Computed values

compound & symmetry & case & functional & remark & result \\
\hline
Ta & Im-3m & S trapped at a vacancy, S next to 5 Ta, including the vacancy's formation, S taken from S2 gas & r2SCAN & not checked against measurements & solution energy E$_{sol}$ excluding zero-point energy -0.53 eV; heat of solution with zero-point correction -0.51 eV \\
reaction HCHO* → HCO* + H* on Ru(0001) precovered with 0.6 p-cymene per nm² & - & 1.59 nm² cell, cymene: p-cymene & optB88-vdW//rev-vdW-DF2 & not checked against measurements; an adsorbed state may be short-lived & ΔE$_{r}$ (each adsorbed species calculated separately) -0.21 eV \\